Calculated properties

a-Ga-Zn-O (cation ratio Ga:Zn = 2:1), Ga atom (bonded to 4 O; 3.98 Å from the defect) at interstitial H (charge +1; as a hydroxyl; nearest metals Ga at 2.4 Å, Zn at 2.5 Å, Ga at 2.5 Å, Ga at 2.6 Å and Zn at 3.3 Å) by HSE06 on r²SCAN geometries (remark: such values missed their lab check; a learned potential made the glass) → ⁷¹Ga C_Q -15.7 MHz
amorphous Ga-Zn oxide (Ga:Zn = 1:2), Ga atom (neighbours O at 1.83, 1.85, 1.87 and 1.92 Å; nearest metal Ga at 3.13 Å; 2.21 Å from the defect) at interstitial H (charge +1; as a hydroxyl; nearest metals Ga at 2.2 Å, Ga at 2.4 Å, Zn at 2.5 Å, Zn at 2.7 Å and Zn at 2.9 Å) by HSE06 on r²SCAN geometries (remark: such values missed their lab check; a learned potential made the glass) → ⁷¹Ga C_Q 17.9 MHz, η (EFG) 0.60
amorphous InGaZnO_x (In/Ga/Zn molar ratio 3/2/1), Ga atom (bonded to 4 O at 1.81 to 1.86 Å), defect-free, melt-quenched sample 6 by r²SCAN with semicore states (remark: such values missed their lab check; a learned potential made the glass) → ⁷¹Ga C_Q 15.5 MHz
a-In-Ga-O (cation ratio In:Ga = 1:5), Ga atom (bonded to 4 O; 3.75 Å from the defect) at interstitial H (charge -1; as H on metal; nearest metals Ga at 1.6 Å, Ga at 2.3 Å, Ga at 2.4 Å, Ga at 2.8 Å and Ga at 3.0 Å) by DFT-r2SCAN (remark: such values missed their lab check; a learned potential made the glass; usually not the lowest form at this charge) → ⁷¹Ga C_Q -21.0 MHz, η (EFG) 0.34
amorphous In-Ga oxide (In:Ga = 1:1), Ga atom (bonded to 5 O at 1.85 to 2.10 Å), defect-free, quenched sample 7 by r²SCAN with semicore states (remark: such values missed their lab check; a learned potential made the glass) → ⁷¹Ga C_Q -19.2 MHz
a-In-Ga-O (cation ratio In:Ga = 1:2), Ga atom (bonded to 5 O; to 4 O without the defect; 3.91 Å from the defect) at interstitial H (charge -1; as H on metal; nearest metals Ga at 1.7 Å, In at 1.9 Å, Ga at 3.0 Å, Ga at 3.3 Å and In at 3.3 Å) by DFT-r2SCAN (remark: such values missed their lab check; a learned potential made the glass; usually not the lowest form at this charge) → ⁷¹Ga C_Q -21.6 MHz, η (EFG) 0.74
amorphous In-Ga-Zn oxide (In:Ga:Zn = 1:2:1), Ga atom (bonded to 5 O at 1.86 to 2.11 Å), defect-free, quenched sample 7 by LAK on r²SCAN geometries (remark: such values missed their lab check; a learned potential made the glass) → ⁷¹Ga C_Q -21.0 MHz
a-Ga-Zn-O (cation ratio Ga:Zn = 1:1), Ga atom (bonded to 4 O; 3.84 Å from the defect) at an O vacancy holding one H (charge +1; as H on metal; the missing O was bonded to 1 Ga and 2 Zn; nearest metals Ga at 1.7 Å, Zn at 2.0 Å, Zn at 2.2 Å, Zn at 2.9 Å and Zn at 3.8 Å) by DFT-r2SCAN (remark: such values missed their lab check; a learned potential made the glass) → ⁷¹Ga C_Q -14.0 MHz, η (EFG) 0.79